Computed values

alpha-aluminium oxide (space group R$\bar{3}$c), Ag in an interstitial position, charge 0, spin 1/2, about C3 symmetry, nucleus: O with 4 Al at 1.86 to 1.99 Å, 3.39 Å from the atom with the most spin, mean of 3 alike
functional: DD-PBE0 on HSE06 geometries
remark: this charge is never the stable one
isotropic ¹⁷O hyperfine coupling a: -6.24 MHz
axial ¹⁷O hyperfine coupling b (A∥ = a + 2b): -0.61 MHz
quadrupole coupling eQVzz/h of ¹⁷O: 2.44 MHz
net spin on the atom (in its Voronoi cell): 0.006 electrons